Formula & Symmetry & Method & Result \\
\hline
nickel orthotellurate & No. 148 & r2SCAN+U & 2p orbital population per O atom (occupied states) 5.1; VBM-referenced center of mass of the occupied O 2p partial DOS -3.04 eV \\
PbUO$_{8}$Se$_{2}$ & No. 26 & r²SCAN & 6s orbital population per Pb atom (occupied states) 1.9; VBM-referenced center of mass of the occupied Pb 6s partial DOS -4.90 eV; 6p orbital population per Pb atom (occupied states) 0.8; VBM-referenced center of mass of the occupied Pb 6p partial DOS -3.01 eV; 6d orbital population per U atom (occupied states) 1.7; VBM-referenced center of mass of the occupied U 6d partial DOS -3.69 eV \\
AgScGe & No. 189 & r²SCAN & 3d orbital population per Sc atom (occupied states) 1.8; normalized first moment of the occupied Sc 3d projected density of states about E$_{F}$ -2.20 eV; 4d orbital population per Ag atom (occupied states) 9.7; normalized first moment of the occupied Ag 4d projected density of states about E$_{F}$ -5.64 eV; 4s orbital population per Ge atom (occupied states) 1.5; normalized first moment of the occupied Ge 4s projected density of states about E$_{F}$ -9.16 eV \\
K2ZnAt4O12·2H2O & C2 & r²SCAN & 2p orbital population per O atom (occupied states) 5.0; VBM-referenced center of mass of the occupied O 2p partial DOS -2.22 eV; 1s orbital population per H atom (occupied states) 0.3; VBM-referenced center of mass of the occupied H 1s partial DOS -7.40 eV \\
RhMgTeO$_{6}$ & No. 163 & r²SCAN & 4d orbital population per Rh atom (occupied states) 7.0; normalized first moment of the occupied Rh 4d projected density of states about E$_{F}$ -3.11 eV; 5s orbital population per Te atom (occupied states) 0.8; normalized first moment of the occupied Te 5s projected density of states about E$_{F}$ -10.20 eV; 5p orbital population per Te atom (occupied states) 1.2; normalized first moment of the occupied Te 5p projected density of states about E$_{F}$ -6.42 eV \\
KTl2F3 & Immm & r²SCAN & 3p orbital population per K atom (occupied states) 6.0; VBM-referenced center of mass of the occupied K 3p partial DOS -11.60 eV; 6s orbital population per Tl atom (occupied states) 1.8; VBM-referenced center of mass of the occupied Tl 6s partial DOS -2.98 eV; 6p orbital population per Tl atom (occupied states) 0.5; VBM-referenced center of mass of the occupied Tl 6p partial DOS -3.22 eV \\
Ra2HfSe2S2 & I4/mmm & r2SCAN+rVV10 & 5d orbital population per Hf atom (occupied states) 2.7; 4p orbital population per Se atom (occupied states) 5.2; VBM-referenced center of mass of the occupied Se 4p partial DOS -1.20 eV; 3p orbital population per S atom (occupied states) 4.9; VBM-referenced center of mass of the occupied S 3p partial DOS -2.48 eV \\
AlIrY & No. 57 & r²SCAN & 4d orbital population per Y atom (occupied states) 2.0; normalized first moment of the occupied Y 4d projected density of states about E$_{F}$ -2.36 eV; 5d orbital population per Ir atom (occupied states) 8.2; normalized first moment of the occupied Ir 5d projected density of states about E$_{F}$ -2.70 eV; 3p orbital population per Al atom (occupied states) 2.2; normalized first moment of the occupied Al 3p projected density of states about E$_{F}$ -3.33 eV \\
Pd$_{3}$CoLa$_{2}$As$_{4}$ & No. 115 & r²SCAN & 4d orbital population per Pd atom (occupied states) 9.2; normalized first moment of the occupied Pd 4d projected density of states about E$_{F}$ -3.84 eV; 4s orbital population per As atom (occupied states) 1.6; normalized first moment of the occupied As 4s projected density of states about E$_{F}$ -11.58 eV; 4p orbital population per As atom (occupied states) 3.6; normalized first moment of the occupied As 4p projected density of states about E$_{F}$ -3.92 eV \\
InCr(BO3)2 & R-3 & r2SCAN+U & 2p orbital population per B atom (occupied states) 1.0; VBM-referenced center of mass of the occupied B 2p partial DOS -5.29 eV; 2p orbital population per O atom (occupied states) 4.9; VBM-referenced center of mass of the occupied O 2p partial DOS -3.66 eV \\
IrLa$_{3}$ & No. 62 & r²SCAN & 5d orbital population per La atom (occupied states) 2.2; normalized first moment of the occupied La 5d projected density of states about E$_{F}$ -1.59 eV; 4f orbital population per La atom (occupied states) 0.2; normalized first moment of the occupied La 4f projected density of states about E$_{F}$ -1.74 eV; 5d orbital population per Ir atom (occupied states) 7.9; normalized first moment of the occupied Ir 5d projected density of states about E$_{F}$ -2.72 eV \\
Zn$_{4}$Cu$_{4}$Pt & No. 139 & r²SCAN & 5d orbital population per Pt atom (occupied states) 9.4; normalized first moment of the occupied Pt 5d projected density of states about E$_{F}$ -3.63 eV; 3d orbital population per Cu atom (occupied states) 9.8; normalized first moment of the occupied Cu 3d projected density of states about E$_{F}$ -3.21 eV; 3d orbital population per Zn atom (occupied states) 10; normalized first moment of the occupied Zn 3d projected density of states about E$_{F}$ -7.81 eV \\
NiVAs & No. 62 & r²SCAN & 3d orbital population per V atom (occupied states) 4.0; normalized first moment of the occupied V 3d projected density of states about E$_{F}$ -1.90 eV; 3d orbital population per Ni atom (occupied states) 8.9; normalized first moment of the occupied Ni 3d projected density of states about E$_{F}$ -2.45 eV; 4s orbital population per As atom (occupied states) 1.6; normalized first moment of the occupied As 4s projected density of states about E$_{F}$ -12.84 eV \\
Ba2Y3Te6 & C2/m & r2SCAN+rVV10 & 5p orbital population per Ba atom (occupied states) 6.0; normalized first moment of the occupied Ba 5p projected density of states about E$_{F}$ -14.77 eV; 4d orbital population per Y atom (occupied states) 1.9; 5s orbital population per Te atom (occupied states) 1.7; normalized first moment of the occupied Te 5s projected density of states about E$_{F}$ -11.92 eV; 5p orbital population per Te atom (occupied states) 4.9 \\
C$_{18}$H$_{17}$N$_{3}$S$_{2}$ & No. 4 & r2SCAN+rVV10 & 3p orbital population per S atom (occupied states) 4.1; VBM-referenced center of mass of the occupied S 3p partial DOS -2.40 eV \\
MnCrAs$_{2}$ & No. 164 & r²SCAN & 4p orbital population per As atom (occupied states) 3.9; normalized first moment of the occupied As 4p projected density of states about E$_{F}$ -3.48 eV \\